Calculated properties

When MgAgGaSe2S in No. 1 is calculated with r2SCAN meta-GGA, the theoretical energy gap is 1.05 eV.

When Ag5Pt in Pmmm is calculated with r2SCAN+rVV10, the density of states N(E) averaged over approximately EF ± 0.4 eV is 0.290 states/eV per atom.

When SrCaSc4O8 in No. 216 is calculated with HSE06+BSE, the ground-state direct-exciton binding energy is 0.746 eV, the lowest bright exciton energy is 5.074 eV and the refractive index at λ = 589 nm from the Bethe–Salpeter equation is 2.042.

We ran r2SCAN+rVV10 on Nb5Zn in No. 65 and found that its cell volume per atom is 17.2 Å3/atom.